Simulation summary

orthorhombic Al2Ti (#65), 0.2 at.% Ti excess, a < b
functional: RPBE + transition-state theory with r²SCAN vibrations
remark: the same calculation in r2SCAN missed its lab check on diffusion in compounds; a lower path may exist
activation energy for net-transport (non-tracer) diffusion of Ti along the c axis at 300 °C: 2.36 eV
base-10 logarithm of the net-transport diffusion coefficient of titanium along [001], as distinct from its tracer value, in cm²/s at 100 °C: -36.1
base-10 logarithm of the net-transport diffusion coefficient of titanium along [001], as distinct from its tracer value, in cm²/s at 300 °C: -24.9
base-10 logarithm of the net-transport diffusion coefficient of titanium along [001], as distinct from its tracer value, in cm²/s at 400 °C: -21.9

orthorhombic TiSi2 (#63), 0.2 at.% Si-rich
functional: RPBE + transition-state theory with r²SCAN vibrations
remark: the same calculation in r2SCAN missed its lab check on diffusion in compounds; leaves out a mechanism that could be faster; a lower path may exist
activation energy for net-transport (non-tracer) diffusion of Ti along the c axis at 300 °C: 3.39 eV
base-10 logarithm of the net-transport diffusion coefficient of titanium along [001], as distinct from its tracer value, in cm²/s at 100 °C: -46.3
base-10 logarithm of the net-transport diffusion coefficient of titanium along [001], as distinct from its tracer value, in cm²/s at 300 °C: -30.3
base-10 logarithm of the net-transport diffusion coefficient of titanium along [001], as distinct from its tracer value, in cm²/s at 400 °C: -25.9

tetragonal Al3Ti (#139), D0_22 structure, 0.2 at.% excess Ti
functional: PBEsol + transition-state theory with r²SCAN vibrations
remark: the same calculation in r2SCAN missed its lab check on diffusion in compounds; a lower path may exist
activation energy for net-transport (non-tracer) diffusion of Ti along the c axis at 300 °C: 3.51 eV
base-10 logarithm of the net-transport diffusion coefficient of titanium along [001], as distinct from its tracer value, in cm²/s at 100 °C: -49.8
base-10 logarithm of the net-transport diffusion coefficient of titanium along [001], as distinct from its tracer value, in cm²/s at 300 °C: -33.2
base-10 logarithm of the net-transport diffusion coefficient of titanium along [001], as distinct from its tracer value, in cm²/s at 400 °C: -28.6